First-principles data

the gas-phase reaction Fe(triaz)2 → Fe(triaz) + triaz, triaz: 1,3-diisopropyltriazenido / a collision-limit estimate on ωB97M-V//PBE0-D3(BJ) (remark: not checked against measurements; a ground state's spin is unsure) / upper-bound log10 k(p→∞) at 200 °C, with k in s⁻¹ -25.3 / upper-bound log10 k(p→∞) at 300 °C, with k in s⁻¹ -17.4 / upper-bound log10 k(p→∞) at 400 °C, with k in s⁻¹ -11.8
gas-phase reaction AlEt3(NMe3) → AlEt3 + NMe3 / a collision-limit estimate on PBE0-D3(BJ) (remark: not checked against measurements) / upper-bound log10 k(p→∞) at 200 °C, with k in s⁻¹ 7.2 / upper-bound log10 k(p→∞) at 300 °C, with k in s⁻¹ 9.2 / upper-bound log10 k(p→∞) at 400 °C, with k in s⁻¹ 10.6
gas-phase reaction ZnMe(NCO) → ZnMe + NCO / a collision-limit estimate on ωB97M(2)//PBE0-D3(BJ) (remark: not checked against measurements) / upper-bound log10 k(p→∞) at 200 °C, with k in s⁻¹ -32.5 / upper-bound log10 k(p→∞) at 300 °C, with k in s⁻¹ -23.7 / upper-bound log10 k(p→∞) at 400 °C, with k in s⁻¹ -17.5
gas-phase reaction GeCl3(OAc) → GeCl3 + OAc / a collision-limit estimate on r2SCAN-D4//PBE0-D3(BJ) (remark: not checked against measurements) / upper-bound log10 k(p→∞) at 200 °C, with k in s⁻¹ -15.7 / upper-bound log10 k(p→∞) at 300 °C, with k in s⁻¹ -9.5 / upper-bound log10 k(p→∞) at 400 °C, with k in s⁻¹ -5.2
gas-phase reaction ZrH4 → ZrH3 + H / a collision-limit estimate on CCSD(T)//PBE0-D3(BJ) (remark: not checked against measurements) / upper-bound log10 k(p→∞) at 200 °C, with k in s⁻¹ -16.6 / upper-bound log10 k(p→∞) at 300 °C, with k in s⁻¹ -10.7 / upper-bound log10 k(p→∞) at 400 °C, with k in s⁻¹ -6.6
gas-phase reaction SiH3Cl → SiH2Cl + H / a collision-limit estimate on ωB97M(2)//PBE0-D3(BJ) (remark: not checked against measurements) / upper-bound log10 k(p→∞) at 200 °C, with k in s⁻¹ -25.4 / upper-bound log10 k(p→∞) at 300 °C, with k in s⁻¹ -18.0 / upper-bound log10 k(p→∞) at 400 °C, with k in s⁻¹ -12.7
gas-phase reaction Zr(NEtMe)(OMe)3 → Zr(NEtMe)(OMe)2 + OMe / a collision-limit estimate on ωB97M-V//PBE0-D3(BJ) (remark: not checked against measurements) / upper-bound log10 k(p→∞) at 200 °C, with k in s⁻¹ -32.1 / upper-bound log10 k(p→∞) at 300 °C, with k in s⁻¹ -23.1 / upper-bound log10 k(p→∞) at 400 °C, with k in s⁻¹ -16.7
gas-phase reaction VCl3(OEt) → VCl3 + OEt / a collision-limit estimate on ωB97M(2)//PBE0-D3(BJ) (remark: not checked against measurements) / upper-bound log10 k(p→∞) at 200 °C, with k in s⁻¹ -18.7 / upper-bound log10 k(p→∞) at 300 °C, with k in s⁻¹ -12.0 / upper-bound log10 k(p→∞) at 400 °C, with k in s⁻¹ -7.3
the gas-phase reaction BiF → Bi + F / a collision-limit estimate on PBE0-D3(BJ) (remark: not checked against measurements; spin-orbit coupling is treated only roughly) / upper-bound log10 k(p→∞) at 200 °C, with k in s⁻¹ -25.7 / upper-bound log10 k(p→∞) at 300 °C, with k in s⁻¹ -18.6 / upper-bound log10 k(p→∞) at 400 °C, with k in s⁻¹ -13.5
gas-phase reaction AlHMe2 → AlHMe + Me / a collision-limit estimate on PBE0-D3(BJ) (remark: not checked against measurements) / upper-bound log10 k(p→∞) at 200 °C, with k in s⁻¹ -18.6 / upper-bound log10 k(p→∞) at 300 °C, with k in s⁻¹ -12.2 / upper-bound log10 k(p→∞) at 400 °C, with k in s⁻¹ -7.7
gas-phase reaction InMe2(dmp) → InMe(dmp) + Me, dmp: 3-dimethylaminopropyl / a collision-limit estimate on PBE0-D3(BJ) (remark: not checked against measurements) / upper-bound log10 k(p→∞) at 200 °C, with k in s⁻¹ -11.2 / upper-bound log10 k(p→∞) at 300 °C, with k in s⁻¹ -6.0 / upper-bound log10 k(p→∞) at 400 °C, with k in s⁻¹ -2.4
the gas-phase reaction Sb(OEt)3 → Sb(OEt)2 + OEt / a collision-limit estimate on ωB97M(2)//PBE0-D3(BJ) (remark: not checked against measurements) / upper-bound log10 k(p→∞) at 200 °C, with k in s⁻¹ -16.3 / upper-bound log10 k(p→∞) at 300 °C, with k in s⁻¹ -9.9 / upper-bound log10 k(p→∞) at 400 °C, with k in s⁻¹ -5.5